Formula	Space group	Theory	Result
tetragonal InZnCu2	P4/mmm	r2SCAN	spectral reflectance R(λ) at 450 nm 74 %; spectral reflectance R(λ) at 550 nm 71 %; spectral reflectance R(λ) at 633 nm 70 %; spectral reflectance R(λ) at 650 nm 70 %
tetragonal Al4CoLa2Ge2	I4/mmm	r2SCAN	worst-axis ρ0λ 146 ×10⁻¹⁶ Ω m²; current spin polarization 54 %
monoclinic RhCu2SeS2	C2/m	r2SCAN	distance between the nearest copper and sulfur atoms 2.22 Å; distance between the nearest copper and selenium atoms 2.35 Å; distance between the nearest rhodium and sulfur atoms 2.36 Å
monoclinic NpCe2K3Se6	C2/m	r2SCAN+rVV10	distance between the nearest neptunium and selenium atoms 2.96 Å; distance between the nearest cerium and selenium atoms 2.99 Å; distance between the nearest potassium and selenium atoms 3.30 Å
La6PtTe2	P-62m	r2SCAN+rVV10	mean atoms-in-molecules (AIM) basin volume for La 28.3 Å^3; mean atoms-in-molecules (AIM) basin volume for Pt 32.7 Å^3; mean atoms-in-molecules (AIM) basin volume for Te 37.6 Å^3
rhombohedral LaCaAsS	R3m	r2SCAN+rVV10	Vzz(S) -1.34 ×10²¹ V/m²; η of the EFG at S 0.00; S quadrupolar coupling constant CQ (absolute value) 2.24 MHz; S NQR frequency ν_NQR (highest line) 1.12 MHz
Rb2PbCuF6	I4/m	r2SCAN+U	Vzz(Cu) -24.2 ×10²¹ V/m²; η of the EFG at Cu 0.00; Cu quadrupolar coupling constant CQ (absolute value) 129 MHz; Cu NQR frequency ν_NQR (highest line) 64.5 MHz
tetragonal Au8Ag2Ge	P4/mmm	r2SCAN	unscreened free-electron (Drude) plasma energy 7.25 eV; lowest of the three principal unscreened plasma energies 7.03 eV; LSPR quality factor −ε′/ε″ (λ = 633 nm) 2.5; solar energy absorption of an opaque layer 21 %; visible light transmittance of a 10 nm film 47 %; hyperbolic window width 0.00 eV
Y2MnC4	P-1	r2SCAN	mean atoms-in-molecules (AIM) basin volume for Y 13.9 Å^3; mean atoms-in-molecules (AIM) basin volume for Mn 11.8 Å^3; mean atoms-in-molecules (AIM) basin volume for C 13.4 Å^3
monoclinic AlMnTe4	P2/m	r2SCAN+rVV10	mean atoms-in-molecules (AIM) basin volume for Mn 12.1 Å^3; mean atoms-in-molecules (AIM) basin volume for Al 7.2 Å^3; mean atoms-in-molecules (AIM) basin volume for Te 36.1 Å^3
rhombohedral Bi2Se2S	R-3m	r2SCAN+rVV10	shear elastic modulus 20.9 GPa; Young's modulus 52.1 GPa; Poisson's ratio (μ) 0.25; mass per unit volume 7.20 g/cm^3; incompressibility K 30.6 GPa; universal anisotropy index A^U 1.7
orthorhombic Rh2LaGe	Cmcm	r2SCAN	ε1 at 633 nm 3.9; imaginary part of the dielectric function at 633 nm 21
Mg2MnNbN4	P2/m	r2SCAN	Nb quadrupolar coupling constant CQ (absolute value) 72.4 MHz; Nb NQR frequency ν_NQR (highest line) 12.0 MHz
triclinic C17H18N2O2	P-1	r2SCAN+rVV10	mean atoms-in-molecules (AIM) basin volume for C 9.9 Å^3; mean atoms-in-molecules (AIM) basin volume for H 6.5 Å^3; mean atoms-in-molecules (AIM) basin volume for O 15.8 Å^3; mean atoms-in-molecules (AIM) basin volume for N 12.8 Å^3
La5IrGa2	Pbam	r2SCAN	mean atoms-in-molecules (AIM) basin volume for La 26.6 Å^3; mean atoms-in-molecules (AIM) basin volume for Ir 35.2 Å^3; mean atoms-in-molecules (AIM) basin volume for Ga 35.1 Å^3
FrRbNaSb	P-3m1	r2SCAN+rVV10	electron DOS mass mde 0.15 m_e; NC (300 K) 1.4e+18 per cm³; gap to the next-higher conduction band 1.76 eV; hole mass 3.2 m_e; hole density-of-states effective mass 7.3 m_e; valence band effective density of states Nv at 300 K 4.9e+20 per cm³